Calculated properties

gas-phase reaction YCp2(NEt2) → YCp2 + NEt2 / ωB97M-V//PBE0-D3(BJ) (remark: not checked against measurements) / bond dissociation enthalpy at 298 K: 354.3 kJ/mol / Gibbs energy of reaction at 298 K and 1 bar: 297 kJ/mol / Gibbs energy of reaction at 500 K and 1 bar: 255 kJ/mol / Gibbs energy of reaction at 700 K and 1 bar: 215 kJ/mol